DFT results

## a-In-Zn-O (cation ratio In:Zn = 1:5), Zn atom (bonded to 4 O; 3.99 Å from the defect) at an O vacancy holding one H (charge +1; as H on metal; the missing O was bonded to 4 Zn; nearest metals Zn at 1.9 Å, Zn at 2.0 Å, Zn at 2.1 Å, Zn at 3.1 Å and Zn at 3.1 Å)
LAK on r²SCAN geometries results
remark: such values missed their lab check; a learned potential made the glass
C_Q (e²qQ/h) of ⁶⁷Zn: -15.8 MHz